compound & space group & case & method & result & measured \\
\hline
ZnGa2Se4 & P-42m & Al substituting for Ga, 1 in 8 & hybrid DFT (HSE06) & calculated widest gap near the Fermi level 2.254 eV; calculated gap between filled and empty levels 2.254 eV & undoped ZnGa2Se4 (phase not stated): band gap = 2.2 eV (298 K, approximate; structure uncertain) \\
rhombohedral AlCu$_{2}$IrSc$_{4}$(10$\bar{1}$0) surface & R$\bar{3}$m, no. 166 & 6.6 Å thick & DFT (PBEsol) & surface energy 1.70 J/m2 & - \\